DFT results

PBE+D3(BJ) run on W3MoSe12 in P4 finished: a-axis length = 6.198 angstrom, lattice parameter c = 11.53 angstrom, theoretical density = 5.978 g cm⁻³, average nearest-neighbor distance = 2.353 angstrom, minimum first-shell distance around W = 2.251 angstrom, maximum distance from W to its first-shell neighbors = 2.459 angstrom
r2SCAN run on ZrTi3Si4 in Pm finished: density of states within about 0.2 eV of the Fermi energy = 0.279 states/eV per atom
Stillinger-Weber (force field) run on Cd5Hg2S7 in R3m finished: lowest ω_opt(Γ) (< 0 if imaginary) = 32.12 cm^-1
LDA run on YSc4GaN6 in P4mm, +2% strain along the [001] axis, no transverse cell relaxation (remark: doubtful: the gap is so narrow that the bands may be crossed or inverted) finished: theoretical band-gap energy = 0.02 eV